Q: What does r²SCAN+rVV10 give for Ge14Sb23Se63 glass (remark: a learned potential made the glass)?
A: The electronic dielectric constant is 8.28 and the static relative permittivity is 17.5.